Simulation summary

Within optB86b-vdW, Cu<sub>2</sub>SnS<sub>2</sub>Se(110) surface in Cmc2<sub>1</sub> (11.6 Å film) is found to have a calculated band gap of 0.16 eV.